Calculated properties

AlB2-type BaGa2 (10-12) surface by r²SCAN+rVV10 => vacuum work function 2.53 eV
Ra3Sn (031) surface in Pnma by r2SCAN meta-GGA => vacuum work function 2.52 eV
Ta2VRe2 in P4/mmm, (103) surface by r2SCAN meta-GGA => vacuum work function 4.39 eV
CSe3Th4 (01-15) surface in R-3m by r2SCAN meta-GGA => vacuum work function 2.91 eV
W3N2 in R-3m, (01-12) surface by r2SCAN meta-GGA => vacuum work function 4.44 eV
OSc4Y (150) surface in Cmcm by r²SCAN+rVV10 => vacuum work function 3.74 eV
BiNd2 (001) surface in I4/mmm by r²SCAN+rVV10 => vacuum work function 2.63 eV
Y5Ni2Rh3 in R-3m, (10-17) surface by r2SCAN meta-GGA => vacuum work function 3.22 eV
Au6BrCs2 (2-1-17) surface in P-3 by r²SCAN+rVV10 => vacuum work function 3.68 eV
FO4Ti3 (100) surface in Cmcm by DFT (PBEsol) => vacuum work function 3.40 eV
InTe (20-21) surface in P63/mmc by r²SCAN+rVV10 => vacuum work function 4.50 eV
CHfNTa (01-15) surface in R-3m by r2SCAN meta-GGA => vacuum work function 3.50 eV
YNbB4 in P6/mmm, (0001) surface by r2SCAN meta-GGA => vacuum work function 3.41 eV
Hf5N2Zr2 (401) surface in C2/m by r2SCAN meta-GGA => vacuum work function 3.65 eV
FeMn2N3 (110) surface in I4/mmm by r2SCAN meta-GGA => vacuum work function 3.79 eV
B4MgY (221) surface in Cmmm by r2SCAN meta-GGA => vacuum work function 3.64 eV
AsB6CuSe (010) surface in Pmna by r2SCAN meta-GGA => vacuum work function 5.24 eV
CaGa4La (0001) surface in P6/mmm by r²SCAN+rVV10 => vacuum work function 2.03 eV
Ge2La5Pb2 (201) surface in Cmce by r2SCAN meta-GGA => vacuum work function 3.31 eV
Ga3Lu (10-11) surface in P63/mmc by r2SCAN meta-GGA => vacuum work function 4.16 eV
Zr2Te3 in R-3, (11-20) surface by r²SCAN+rVV10 => vacuum work function 4.70 eV
Ta2Ni3Si in P63/mmc, (10-12) surface by r2SCAN meta-GGA => vacuum work function 4.08 eV
α-Zr (10-11) surface by r²SCAN+D4 => vacuum work function 3.81 eV; vs measured: Zr (P63/mmc): work function 4.05 eV (thermionic)
GeNSc2 (10-10) surface in P63/mmc by r2SCAN meta-GGA => vacuum work function 3.22 eV
AlI3La2 (0001) surface in P-3m1 by DFT (PBEsol) => vacuum work function 3.83 eV
Au6LuY2 (116) surface in I4/mmm by r2SCAN meta-GGA => vacuum work function 3.32 eV
B2Re2Ta3 (061) surface in Cmmm by r2SCAN meta-GGA => vacuum work function 4.80 eV
Na4Pd2O in C2/c, (041) surface by DFT (PBEsol) => vacuum work function 2.37 eV
Mn5Si3-type Si3Zr5 (11-22) surface by r2SCAN meta-GGA => vacuum work function 3.64 eV
Be2CaZn9 (210) surface in I41/amd by r2SCAN meta-GGA => vacuum work function 4.08 eV
C3ScW2 (0001) surface in P63/mmc by r2SCAN meta-GGA => vacuum work function 2.95 eV
Nb3W (121) surface in Immm by r2SCAN meta-GGA => vacuum work function 3.85 eV